## Ba2SrTi3O9 in Amm2, -0.75% uniaxial strain along [100]
rigid-ion Morse (force field) results
remark: doubtful
mean atomic volume: 12.5 Å^3/atom

## tetragonal Pb₃Si in P4̄m2
PBEsol results
min. optical phonon freq. at Γ (imag. as negative): 10.12 cm⁻¹

## monoclinic SrC₂N₂Se₂ in C2/c, under uniaxial strain of -1.2% in the [001] direction
PBEsol results
remark: doubtful
effective mass of electrons: 1.48 m_e

## rhombohedral ordered InSe₀.₅S₀.₅ in R3m
LDA results
shear modulus (VRH average): 18.67 GPa
Young's modulus E in the Hill approximation: 48.05 GPa
elastic constant C11: 76.27 GPa
elastic constant C12: 27.32 GPa
elastic constant C13: 22.25 GPa

## monoclinic ordered Ge₀.₅Si₀.₅O₂ in C2, under biaxial strain of +4.5% in the (001) plane
PBE results
lattice parameter a: 5.402 angstrom
length of lattice vector b: 9.198 angstrom
lattice constant c: 8.452 angstrom
ρ: 2.606 g cm⁻³
average nearest-neighbor distance ⟨dNN⟩: 1.667 angstrom
minimum first-shell distance around Ge: 1.757 angstrom

## TiWSi4 in Amm2, -2.4% biaxial strain in the (001) plane
r2SCAN results
remark: doubtful
strain energy per atom: 11.94 meV/atom

## Au3Ga3Se5Te in Cm
PBE+D3(BJ) results
mean atomic volume: 24.6 Å^3/atom

## rhombohedral BaLa₂TiO₆ in R32, external pressure of 8 GPa
PBE results
mean atomic volume: 16.4 Å^3/atom